[transition-state theory on rev-vdW-DF2//r2SCAN+rVV10] amorphous SiO2 with 4.1 OH per nm², reaction O-[C5H13O2Si]* + Ru(EtCp)2 → O-Ru(EtCp)* + [C5H13O2Si]EtCp (Ru(EtCp)2 = bis(ethylcyclopentadienyl)ruthenium) at a full inhibitor layer of trimethoxy(propyl)silane (bound by Si(nPr)(OMe)3 + H* → SiC5H13O2* + CH4O; 2.8 per nm²), less one molecule per cell,, 1.45 nm² cell, gas at 10 Pa (remark: not checked against measurements; from a constrained structure, not a true saddle; one patch of a glass that a learned potential made; the final products' energy is unknown; the slab has a lower form; with estimated vibrations): log10 of the net rate per site in s⁻¹, ignoring competing reactions (150 °C) = -56.8, log10 of the net rate per site in s⁻¹, ignoring competing reactions (250 °C) = -46.6, log10 of the net rate per site in s⁻¹, ignoring competing reactions (350 °C) = -39.6